Calculated properties

Crystal  Space group  Case  Method  Remark  Energy of formation [eV]
In2GaP2As  I-4m2  neutral In vacancy, 30-atom cell, from the pure elements  r2SCAN  -  3.94
In2Ru2LaB  P4/mmm  neutral La vacancy, 24-atom supercell, referenced to the pure elements  HSE06  doubtful: it includes the strain energy of another functional's geometry  3.43
ZnCd5S5Se  Cm  neutral Se antisite on the S site (site 4 of 5), 36-atom supercell, referenced to the pure elements  MACE-MPA-0 (machine-learned potential)  -  0.01
Nb2ScB6  P-31m  neutral Sc vacancy, 54-atom supercell, referenced to the pure elements  PBEsol  -  4.00
PtIrGe2  P21/m  neutral Pt vacancy, 32-atom supercell, referenced to the pure elements  PBEsol  -  1.75
RuLi4H6  R-3c  neutral Ru vacancy, 44-atom supercell, referenced to the pure elements  PBEsol  -  5.97
CsC2O2  C2/m  neutral O vacancy, 40-atom cell, from the pure elements  PBEsol  -  4.44
Cs2AuBi  Cmcm  neutral Au-on-Cs antisite, 32-atom cell, from the pure elements  HSE06  doubtful: it includes the strain energy of another functional's geometry  0.95